Computed values

Ti₂Al₂BaO₈ (No. 147) by LDA+U => theoretical band gap Eg 4.78 eV
C₆H₄S₄ (No. 2), 3 GPa by DSH => theoretical band gap Eg 3.05 eV